Simulation summary

- InAlS2 (space group P63mc): r2SCAN+rVV10 incompressibility 35 GPa